| Crystal | Symmetry | System | Method | Remark | Result |
|---|---|---|---|---|---|
| LuCuIn | P-62m | - | r²SCAN | - | λ_ep 0.25; relative contribution of the three lowest phonon branches to λ 30 %; critical temperature for superconductivity 0.00 K; T_c^aniso 0.00 K; Sommerfeld constant γ including the electron-phonon factor (1 + λ) 2.8 mJ/(K² mol of formula units); spin-summed density of states at the Fermi energy 0.31 per eV per atom |
| double perovskite Sr2LaBiO6 | - | - | r²SCAN | - | highest phonon frequency ω_max 625 1/cm; average phonon frequency 264 1/cm; Debye temperature Θ_D based on the mean phonon frequency ⟨ω⟩ 506 K; widest gap in the phonon density of states 82 1/cm; zero-point energy (ZPE) 49.1 meV per atom; specific isochoric heat capacity c_v at T = 298 K 0.343 J/g·K |
| TiW7 | P4/mmm | - | r²SCAN | - | plasma frequency ω_p 6.1 eV; r.m.s. band velocity at the Fermi level 0.81 ×10⁶ m/s; spin-summed density of states at the Fermi energy 0.34 per eV per atom; λ_ep 0.17; λ_tr 0.18; median phonon energy weighted by α_tr²F(ω)/ω 21 meV |
| Y3Mn2Sb3O14 | R-3m | - | HSE | - | electronic contribution to the dielectric constant 3.85; refractive index 1.96; double refraction 0.004; reflectance in the transparent region below the gap 0.105; electronic polarizability 31.7 Å³ per formula unit |
| MgSc2S4 | Fd-3m | - | r²SCAN | - | highest phonon frequency ω_max 415 1/cm; maximum ω_LO(Γ) 415 1/cm; average phonon frequency 232 1/cm; Debye temperature Θ_D based on the mean phonon frequency ⟨ω⟩ 446 K; widest gap in the phonon density of states 11 1/cm; zero-point energy (ZPE) 43.2 meV per atom |
| Ag5InF8 | C2/m | holes | HSE06+SOC | The holes are so heavy that they may hop rather than move in bands, which the calculation assumes | Seebeck coefficient at 300 K and a carrier concentration of 1e+18 cm⁻³ 730 μV K⁻¹; Seebeck coefficient at 300 K and a carrier concentration of 1e+19 cm⁻³ 532 μV K⁻¹; Seebeck coefficient at 300 K and a carrier concentration of 1e+20 cm⁻³ 334 μV K⁻¹; Seebeck coefficient at 300 K and a carrier concentration of 1e+21 cm⁻³ 145 μV K⁻¹ |
| TaS3 | P2_1/m | holes | r²SCAN+SOC | The undoped crystal's own electrons and holes change the coefficient by 10 μV/K or more up to 10¹⁹ per cm³ at 300 K, up to 10²⁰ at 600 K and up to 10²⁰ at 900 K, and the second set's often at heavier doping and lower temperature too. Those values, of which some even have their sign reversed, hang on the gap, and on giving electrons and holes the same relaxation time. r2SCAN usually makes a gap too narrow. HSE06 gives these bands a gap of 0.49 eV | maximum power factor divided by relaxation time at 300 K 16 ×10¹⁰ W/(m K² s); maximum power factor divided by relaxation time at 600 K 26 ×10¹⁰ W/(m K² s); maximum power factor divided by relaxation time at 900 K 26 ×10¹⁰ W/(m K² s) |
| MgGaAlTe4 | I-4 | electrons | HSE06+SOC | - | maximum power factor divided by relaxation time at 300 K 4.7 ×10¹⁰ W/(m K² s); maximum power factor divided by relaxation time at 600 K 15 ×10¹⁰ W/(m K² s); maximum power factor divided by relaxation time at 900 K 26 ×10¹⁰ W/(m K² s) |
| Sr4PdO6 | R-3c | Pd 3d, reference: palladium, in space group 225 | r²SCAN | - | binding energy relative to the valence band maximum 338.18 eV; ΔBE 3.10 eV; ΔBE (initial-state contribution) 1.57 eV; screening contribution to ΔE_B 1.54 eV |
| HoAuGe | P6_3mc | electrons in the conduction band | r²SCAN+SOC | The undoped crystal's own electrons and holes change the coefficient by 10 μV/K or more up to 10²¹ per cm³ at 300 K, up to 10²¹ at 600 K and up to 10²¹ at 900 K, and the second set's often at heavier doping and lower temperature too. Those values hang on the overlap, and on giving electrons and holes the same relaxation time. r2SCAN can close a real gap. In the DFT code and without spin-orbit coupling, HSE06 gives these bands no gap | Seebeck coefficient at 300 K and a carrier concentration of 1e+18 cm⁻³ -35 μV K⁻¹; Seebeck coefficient at 300 K and a carrier concentration of 1e+19 cm⁻³ -36 μV K⁻¹; Seebeck coefficient at 300 K and a carrier concentration of 1e+20 cm⁻³ -49 μV K⁻¹; Seebeck coefficient at 300 K and a carrier concentration of 1e+21 cm⁻³ -69 μV K⁻¹ |
| Ag2Te | P2_12_12_1 | electrons in the conduction band | HSE06+SOC | - | maximum power factor divided by relaxation time at 300 K 0.80 ×10¹⁰ W/(m K² s); maximum power factor divided by relaxation time at 600 K 2.8 ×10¹⁰ W/(m K² s); maximum power factor divided by relaxation time at 900 K 8.2 ×10¹⁰ W/(m K² s) |
| Fe(C3H6O)2(SCN)2 | P-1 | - | r²SCAN+rVV10 and HSE06 | - | static dielectric constant 3.9 |